First-principles data

oxygen vacancy near the interface between Al2O3 and As-terminated GaAs(001), 4.7 Å deep in a-Al2O3 from interface 1 (top As-terminated (001) surface of GaAs), 2-fold Al-coordinated site
functional: DFT-HSE06
remark: one site in one model; one charge is only metastable; a lower structure may be missing; this method missed its lab check
transition level above valence band of GaAs (+2/+1): -0.19 eV
transition level below conduction band of GaAs (+2/+1): 1.43 eV
transition level above valence band of amorphous Al2O3 (+2/+1): 3.72 eV
transition level below conduction band of amorphous Al2O3 (+2/+1): 1.71 eV
transition level above valence band of GaAs (+2/0): -0.60 eV
transition level below conduction band of GaAs (+2/0): 1.85 eV